DFT results

## wurtzite GaN co-doped with Mg (25% of cation sites) and Mo (8.33% of cation sites), zero pressure, one Ga32Mg12Mo4N48 SQS
r2SCAN+rVV10 results
ū (cell-averaged internal parameter): 0.3793